## reaction AlH(Cp)* → AlH* + (Cp)* on Al-terminated D023-ZrAl3(110)
harmonic transition-state theory on r2SCAN+rVV10//rev-vdW-DF2 results
remark: the same calculation in rev-vdW-DF2 missed its lab check on barriers
log10 of the forward rate constant in s⁻¹ (200 °C): 7.3
log10 of the forward rate constant in s⁻¹ (300 °C): 8.3
log10 of the forward rate constant in s⁻¹ (400 °C): 8.9
log10 of the backward rate constant in s⁻¹ (300 °C, per site at unit coverages): 9.4

## H-saturated diamond(111) with every topmost C atom capped by one H, etch step (*C)3CH + H2O(g) → (*C)2CH(OH) + *CH (H2O breaking the C-C back bond), in-plane cell area of 0.88 nm²
rev-vdW-DF2//r2SCAN+rVV10 results
remark: r2SCAN+rVV10 missed its lab check on barriers
activation barrier (from the adsorbed state): 6.22 eV
transition-state energy (relative to the separated reactants): 6.12 eV
reverse barrier: 0.75 eV
overall barrier (largest rise from any state to a later one): 6.22 eV